- GaAuSc in Pnma: r²SCAN B0 115 GPa